Calculated properties

Task: estimate the HSE06 on r²SCAN geometries result for an O atom (bonded to 1 Ga and 2 Zn; 3.22 Å from the defect) at an O vacancy (charge +2; the missing O was bonded to 2 Ga and 1 Zn; nearest metals Ga at 1.8 Å, Zn at 2.5 Å, Ga at 2.6 Å, Ga at 2.7 Å and Ga at 3.4 Å) in amorphous Ga-Zn oxide (Ga:Zn = 1:1) (remark: such values missed their lab check; a learned potential made the glass; includes a lasting rearrangement of the glass).
Answer: quadrupole coupling C_Q of ¹⁷O 5.42 MHz

Task: estimate the DFT (r2SCAN) result for vacancy-mediated calcium diffusion in osmium (space group P6_3/mmc, #194) (substituting for Os, as a complex with a vacant Os site).
Answer: Bader charge of Ca (in the lowest state) 1.19 e, magnetic moment of Ca (in the lowest state) 0 μB, relaxation volume (in the lowest state) 2.9 Å³ and shortest Ca-Os distance (in the lowest state) 2.67 Å

Q: What does B3LYP-D4/C-PCM give for the second intermediate in the aqueous cleavage of the Si-H bond of SiH(NH2)2-H (a cluster model of hydrogen-rich nitride or polysilazane) by HF (3 further explicit waters, etchant at 1 mol/L, associative path; at this point: adduct)?
A: The Si-H distance (bond to the leaving group) is 1.512 Å.

Task: estimate the DD-r²SCAN result for the hydrogen–oxygen complex (H(i)–O(i)) in β-gallium(III) oxide (space group C2/m, #12) (net magnetization 0 μB (q = +1), 1 μB (q = 0)) (remark: a lower electronic state was found; one charge is never the lowest (negative U); one vibration describes it poorly; the host also self-traps holes; such barriers missed their lab check, and real ones can be far lower).
Answer: classical capture barrier from the configuration-coordinate curves (hole capture at charge 0) 0.01 eV

Q: What does LDA on r²SCAN+rVV10 geometries give for a free-standing wurtzite (P6_3mc) AlN(0001) slab with 7 cation layers (p(2×2), +P face capped with 3 OH⁻ and −P face with 3 H⁺, 1 In on Al sites per 33 Å², dopants in the top cation layer of the +P face) (remark: the same calculation in r2SCAN+rVV10 missed its lab check)?
A: The segregation energy from the film's middle (negative if favorable) is -1.033 eV per In.

Task: estimate the optB88-vdW//rev-vdW-DF2 result for CHOH* on Mo(321) with C5H5 preadsorbed at 2.4 nm⁻² (surface cell area 1.67 nm²) (remark: the same calculation in rev-vdW-DF2 missed its lab check on clean surfaces; the layer has a lower arrangement that the search missed; the clean surface's cell may differ in width).
Answer: change in adsorption energy from the clean surface (positive if weaker) -0.05 eV

Q: What does binary-encounter-Bethe (BEB) theory on G0W0 levels//ωB97X-D3(BJ) give for gaseous MoO(OEt) (name: ethoxooxomolybdenum) (remark: not checked against measurements)?
A: The total electron-impact ionization cross section at 50 eV is 13.5 Å², the total electron-impact ionization cross section at 70 eV is 14.5 Å², the total electron-impact ionization cross section at 100 eV is 14.3 Å², the total electron-impact ionization cross section at 200 eV is 11.7 Å², the total electron-impact ionization cross section at 500 eV is 7.03 Å² and the total electron-impact ionization cross section at 1000 eV is 4.31 Å².

Task: estimate the HSE06 on r²SCAN geometries result for an O atom (bonded to 2 In and 2 Zn; to 3 In and 2 Zn without the defect; 2.63 Å from the defect) at an O vacancy holding one H (charge -1; as H on metal; the missing O was bonded to 3 In and 1 Zn; nearest metals In at 2.0 Å, In at 2.0 Å, Zn at 2.3 Å, In at 2.5 Å and In at 3.7 Å) in a-In–Ga–Zn–O with cation ratio In:Ga:Zn = 5:1:3 (remark: such values missed their lab check; a learned potential made the glass; it may ionize in a larger cell; metals trap two of the electrons, and in HSE06 such forms are almost never as stable as charge +1).
Answer: quadrupole coupling C_Q of ¹⁷O -1.66 MHz

Task: estimate the rev-vdW-DF2 result for SiI2CH3 adsorbed on Ti5Si3(0001) exposing both Si and Ti atoms (remark: this method missed its lab check; the program warned about an electronic state).
Answer: formation energy (against CH4(g), SiH4(g), HI(g) and H2(g)) -4.21 eV

Task: estimate the DFT (r2SCAN) result for potassium interstitial in amorphous Ni50Ta50 (largest interstitial voids as initial sites, relaxed, arithmetic mean over sites) (remark: not checked against measurements; a learned potential made the glass).
Answer: solution energy (against bulk K) 6.10 eV and solution energy at the easiest hop's saddle (against bulk K) 7.42 eV

Q: What does rev-vdW-DF2 give for the reaction SiHCl3* → SiCl3* + H* on Si-terminated CoSi2(111) precovered with 6.3 CH2CHCH2 per nm² (1.12 nm² cell) (remark: the barrier may be too high, as the path starts above the reactants' lowest state; the surface itself rearranges; the layer rearranges into a higher form than its reference, and a lower one may exist; the search may have missed a lower arrangement of the layer; the barrier may be too low, as DFT didn't follow the whole path)?
A: The Si-H distance in the transition state (breaking bond) is 2.12 Å, the magnitude of the transition state's imaginary frequency (rigid slab) is 1029 cm-1, the net Bader charge on the adsorbate in the transition state is -0.42 e and the zero-point correction to the forward barrier is -0.13 eV.

Q: What does RPBE ΔSCF on r²SCAN+rVV10 geometries give for a surface Co atom (bonded to 9 Co, and to Al of the adsorbate; level with the adsorbate-free surface's top heavy atom) beside intact adsorbed AlMe2Cl on bare (0001)-oriented cobalt surface (adsorbed at an areal density of 1.19/nm²) (remark: its lab check passed, but had no case like this; partly dissociated, with a bond stretched by over 18%; its calibration, in a metal, may not carry over; at best metastable, as a reacted form is lower; about the mean of a spin-split line)?
A: The core-level Co 2p3/2 binding energy (from the Fermi level, calibrated to one measured line) is 778.18 eV.

Task: estimate the hybrid DFT (HSE06) result for the fluorine–hydrogen complex (F(O)–H(i)) in alpha-quartz silicon dioxide (space group P3_221, #154) (net magnetization 1 μB (q = -1), 0 μB (q = -2)) (remark: it has rearranged away from the named sites; one charge is never the lowest (negative U); the pair isn't bound at some charges).
Answer: transition level above valence band (-1/-2) 6.30 eV and transition level below conduction band (-1/-2) 1.52 eV

Q: What does PBEsol ΔSCF on r²SCAN+rVV10 geometries give for a Cl atom (bonded to Hf; one of 4 alike) of intact adsorbed HfCl4 on OH/Si(111) (1 ML, atop) (adsorbed at an areal density of 0.87/nm²) (remark: not checked against measurements; an idealized termination)?
A: The core-level Cl 2p3/2 binding-energy shift (relative to Cl bonded to Hf in gaseous HfCl4) is -2.85 eV.

Task: estimate the ωB97M-V/SMD//B3LYP-D4 result for the aqueous cleavage of the Si-O bond of Si-OH at a corner of the cube Si8O12, whose other corners bear H (a cluster model of SiO2) by water (associative pathway in pure water, 3 extra explicit H2O) (remark: this method missed its lab check).
Answer: Gibbs energy barrier at 25 °C (largest rise from the reactants or any minimum reached first) 97.5 kJ/mol and log10 of the Eyring rate per bond in s⁻¹ (25 °C, in pure water) -4.3

Q: What does HSE06 band edges on the r²SCAN+rVV10 line-up give for wurtzite Zn0.67Mg0.33O(0001) sandwiched between short-circuited Mo-terminated MoN(0001) electrodes (8 cation layers, ordered alloy with the minority cation in zigzag chains, NiAs-structure MoN electrodes strained to the film's in-plane lattice, single domain) (remark: this method missed its lab check; an interface reacted; carriers spilled into the film in r2SCAN+rVV10, so barriers and fields reflect a pinned band edge, not the interface)?
A: The electron barrier (interface that the polarization points away from) is -0.03 eV, the electron barrier (interface that the polarization points toward) is -0.43 eV, the hole barrier (interface that the polarization points away from) is 3.50 eV and the hole barrier (interface that the polarization points toward) is 3.89 eV.

Task: estimate the DFT (r2SCAN) result for the boron–oxygen complex (B(Si)–O(i)) in zinc-blende SiGe (space group F-43m, #216) (an ordered alloy, charge -1, C1 but nearly Cs symmetry, local vibrational mode: the 4th highest of 6) (remark: the structure may be metastable in r2SCAN).
Answer: harmonic wavenumber 540 cm-1 and harmonic wavenumber (¹⁰B in place of ¹¹B at the defect's B) 565 cm-1

Task: estimate the DFT (r2SCAN) result for Pd_Hf at the (0001) I2 stacking fault in hafnium (space group P6_3/mmc, #194) (remark: this method missed its lab check).
Answer: change in the fault energy per 1% of sites (estimated for a dilute random solution) -16.2 mJ/m²

Task: estimate the harmonic transition-state theory on optB88-vdW//rev-vdW-DF2 result for *HCOOH → *CHOH + *O on CH2CHCH2*-precovered Rh(211), 2.8 CH2CHCH2* nm⁻² (surface cell area 1.07 nm²) (remark: the same calculation in rev-vdW-DF2 missed its lab check on clean surfaces' barriers; the barrier may be too high, as the path starts above the reactants' lowest state; the layer rearranges into a higher form than its reference, and a lower one may exist).
Answer: log10 of the forward rate constant in s⁻¹ (200 °C) -0.1, log10 of the forward rate constant in s⁻¹ (300 °C) 2.0, log10 of the forward rate constant in s⁻¹ (400 °C) 3.5 and log10 of the reaction probability per collision from the gas (300 °C, if the layer doesn't block it) -8.9

Task: estimate the LAK on r²SCAN geometries result for C-substituted BAs (F-43m, As-site dopant fraction 6.25%, dopant concentration 2.3×10²¹ cm⁻³) (without spin-orbit coupling, periodic arrangement of neutral dopant atoms, undoped bulk r2SCAN cell dimensions) (remark: the same calculation in HSE06 missed its lab check).
Answer: calculated change in the band gap (undoped host with as many holes in jellium) 0.036 eV, optical effective mass (undoped host with as many holes in jellium) 0.389 m_e and unscreened plasma energy (undoped host with as many holes in jellium) 2.84 eV

Task: estimate the harmonic transition-state theory on r²SCAN+rVV10//rev-vdW-DF2 result for the surface reaction Si2H6* → SiH3SiH2* + H* on silicon-terminated NbSi2(10-12) precovered with 7.8 CH3O/nm² (surface cell area 1.53 nm²) (remark: the same calculation in rev-vdW-DF2 missed its lab check on clean surfaces' barriers; the surface itself rearranges; an adsorbed state may be short-lived; it may split as it lands; the barrier may be far too high, as the top wasn't joined to the reactant; no saddle, as the path falls straight to the products).
Answer: log10 of the forward rate constant in s⁻¹ (200 °C) -2.1, log10 of the forward rate constant in s⁻¹ (300 °C) -0.1 and log10 of the forward rate constant in s⁻¹ (400 °C) 1.3

Task: estimate the DFT (r2SCAN) result for the Co_Cu + N_i defect complex in copper (space group Fm-3m, #225) (108-site cell, d_pair = 4.03 Å, 1 host neighbor in common, CN(N–Cu) = 6) (remark: not checked against measurements; a lower filling of the d orbitals may be missing).
Answer: binding energy (positive if they attract) 0.009 eV

Task: estimate the LAK on r²SCAN geometries result for an O atom (bonded to 2 In and 1 Ga; 2.87 Å from the defect) (the higher in coupling of 2 such) at interstitial H (charge -1; as H on metal; nearest metals Ga at 1.6 Å, In at 2.1 Å, In at 2.6 Å, In at 3.2 Å and In at 3.5 Å) in amorphous InGaO_x (In/Ga = 2/1) (remark: such values missed their lab check; a learned potential made the glass; usually not the lowest form at this charge).
Answer: quadrupole coupling C_Q of ¹⁷O 4.93 MHz

Task: estimate the PBEsol ΔSCF on r²SCAN+rVV10 geometries result for a surface Hf atom (bonded to 6 O, and to O of the adsorbate; 1.1 Å below the adsorbate-free surface's top heavy atom) beside reacted SOCl2 (split into ClOS (on Hf and O) and Cl (on Hf)) on bare m-HfO2(-111) surface (adsorbed at an areal density of 0.76/nm²) (remark: its lab check passed, but had no case like this; its calibration, in a metal, may not carry over; other products may be lower; less sure for a transition metal in a compound).
Answer: core-level Hf 4f7/2 binding energy (from the vacuum level of the adsorbate-free surface, calibrated to one measured line) 21.47 eV

Q: What does ωB97X-D3(BJ) give for the reactant complex of the gas-phase ligand exchange GaF3 + Si(CH3)3(N(CH3)2) → Ga(N(CH3)2)F2 + SiF(CH3)3 (S = 0)?
A: The Si-F distance (bond that the reaction forms) is 3.34 Å and the Si-F Mayer bond order (bond that the reaction forms) is 0.03.

Q: What does r²SCAN ΔSCF on r²SCAN+rVV10 geometries give for an In atom (bonded to 2 C, and to O of the surface) of intact adsorbed InMe3 on Al2O3 (amorphous, bare surface) (adsorbed at an areal density of 0.90/nm²) (remark: its lab check passed, but had no case like this; one small patch, and a learned potential made the glass; partly dissociated, with a bond stretched by over 18%; its calibration, in a metal, may not carry over; at best metastable, as a reacted form is lower)?
A: The core-level In 3d5/2 binding energy (from the vacuum level of the adsorbate-free surface, calibrated to one measured line) is 450.94 eV.

Q: What does DFT (PBEsol) give for interstitial Ar in C (space group Fd-3m) (neutral) (remark: from a small supercell, whose images affect the defect strongly)?
A: The on-site force constant of Ar (softest direction) is 17.9 eV/Å², the on-site force constant of Ar (intermediate direction) is 57.8 eV/Å² and the on-site force constant of Ar (stiffest direction) is 79.7 eV/Å².

Q: What does r²SCAN-D4//ωB97X-D3(BJ) give for the gas-phase dissociative ionization e⁻ + ScCp2(SH) → ScCp(SH) + Cp⁺ + 2 e⁻ (remark: not checked against measurements)?
A: The thermochemical threshold energy at 0 K is 12.45 eV.

Q: What does B3LYP-D4/C-PCM give for the third intermediate in the aqueous oxidation of the Si-H bond of SiH(NH2)2-H (a cluster model of hydrogen-rich nitride or polysilazane) by H2O2 (3 further explicit waters, etchant at 1 mol/L, multistep oxidation; at this point: adduct)?
A: The Si-H distance (bond to the leaving group) is 1.494 Å.

Q: What does DFT (r2SCAN) give for Cu replacing Ga, plus added H, near the interface of an amorphous HfO2 layer on amorphous InGaZnO4 (3.1 Å into the a-InGaZnO4 from interface 1) (remark: one site in one model; the glass itself may hold the carrier; not checked against measurements)?
A: The transition level above valence band of amorphous InGaZnO4 (+1/0) is 0.60 eV.

Q: What does rev-vdW-DF2 give for the reaction Si2Cl6* → 2 SiCl3* on Co/Si-terminated CoSi(100) precovered with 13.7 Si per nm² (surface cell area 1.17 nm²) (remark: the barrier may be too low, as DFT didn't follow the whole path; DFT didn't follow the whole path)?
A: The Si-Si distance in the transition state (breaking bond) is 2.57 Å, the magnitude of the transition state's imaginary frequency (rigid slab) is 24 cm-1, the net Bader charge on the adsorbate in the transition state is -0.66 e and the zero-point correction to the forward barrier is -0.04 eV.

Q: What does rev-vdW-DF2 give for Ga adatom on free-standing O-doped 1H-TaS2 monolayer (one upper-face S replaced by O) (adsorbed from below)?
A: The Bader charge of Ga is 0.64 e, the Hirshfeld moment of Ga is 0.00 μB, the net spin moment is 0.0 μB, the shortest Ga-S distance is 2.71 Å and the shortest Ga-Ta distance is 3.54 Å.